When a dangling bond on a Ga atom back-bonded to two As and one O, near the interface between Al₂O₃ and In₀.₅Ga₀.₅As(001) terminated by cations (0.5 Å into the In0.5Ga0.5As from interface 1, the upper cation-terminated (001) face of In0.5Ga0.5As against Al2O3, total charge 0, reaction: among the atoms of Ga• + HCl, a step that breaks As-In, In-O, O-Al and Cl-H and forms In-O, In-Cl, Ga-H and Al-O) is calculated with HISS + transition-state theory with a kT/h prefactor (remark: one path at one site in one model; a more direct path may be much lower; not checked against measurements), the log10 of the zero-point-corrected reverse rate per second (at 125 °C) is 0.8 and the log10 of the zero-point-corrected reverse rate per second (at 400 °C) is 6.0.

When an O vacancy near the interface of monoclinic HfO2(001) on amorphous SiO2 (0.5 Å into the monoclinic HfO2 from interface 2, total charge +2, reaction: H in the O vacancy + H on a nearby anion → the vacancy + H2) is calculated with r²SCAN + transition-state theory with a kT/h prefactor (remark: one path at one site in one model; an end point may not be fully relaxed; more than one step, with one saddle converged; not checked against measurements), the log10 of the zero-point-corrected reverse rate per second (at 125 °C) is 0.4 and the log10 of the zero-point-corrected reverse rate per second (at 400 °C) is 5.8.

We ran r²SCAN+rVV10 + transition-state theory with a kT/h prefactor on an O vacancy near the GeO₂/Ge(001) interface (model 2) (1.5 Å into the Ge from interface 1, total charge 0, reaction: Ge-Ge + H2O → Ge-OH + H-Ge) (remark: one path at one site in one model; the products have a lower arrangement; not checked against measurements) and found that its log10 of the zero-point-corrected reverse rate per second (at 125 °C) is 6.0 and its log10 of the zero-point-corrected reverse rate per second (at 400 °C) is 9.1.

We ran HSE06+D3(BJ) + transition-state theory with a kT/h prefactor on a regular Al-O bond near the interface of amorphous Al2O3 on SnO(001) (0.4 Å into the amorphous Al2O3 from interface 1, total charge 0, reaction: Al-O + HF → Al-F + H-O) (remark: one path at one site in one model; the bonds that change differ from those named; an end point may not be fully relaxed; may include a change elsewhere in the stack; more than one step, with one saddle converged; HSE06 and r2SCAN have different tops; not checked against measurements) and found that its log10 of the zero-point-corrected reverse rate per second (at 125 °C) is 0.1 and its log10 of the zero-point-corrected reverse rate per second (at 400 °C) is 5.6.

We ran r²SCAN+rVV10 + transition-state theory with a kT/h prefactor on a regular Si-Si bond near the interface of SiO2 on Si(001) (model 2) (1.9 Å into the Si from interface 1, total charge 0, reaction: Si-Si + HF → Si-F + H-Si) (remark: one path at one site in one model; an end point may not be fully relaxed; not checked against measurements) and found that its log10 of the zero-point-corrected reverse rate per second (at 125 °C) is -15.8 and its log10 of the zero-point-corrected reverse rate per second (at 400 °C) is -3.8.

We ran HSE06 + transition-state theory with a kT/h prefactor on a Si dangling bond (backed by two Si and one Ge, a centre of the Pb family) near the interface of SiO2 on Si0.5Ge0.5(001) strained to Si (0.9 Å into the Si0.5Ge0.5 from interface 1, total charge 0, reaction: Si-H + H′2 → Si-H′ + HH′) (remark: one path at one site in one model; the products have a lower arrangement; this method missed its lab check) and found that its log10 of the zero-point-corrected reverse rate per second (at 125 °C) is -16.9 and its log10 of the zero-point-corrected reverse rate per second (at 400 °C) is -4.5.

We ran HISS + transition-state theory with a kT/h prefactor on a near-interface Si dangling bond backed by three Si, HfO₂ on Si(001) (0.6 Å into the Si from interface 1, the upper (001) face of Si against HfO2, total charge -1, reaction: Si-H + H in a bond of the channel → bare Si + H2) (remark: one path at one site in one model; the products have a lower arrangement; the same calculation in HSE06 missed its lab check) and found that its log10 of the zero-point-corrected reverse rate per second (at 125 °C) is 3.3 and its log10 of the zero-point-corrected reverse rate per second (at 400 °C) is 7.5.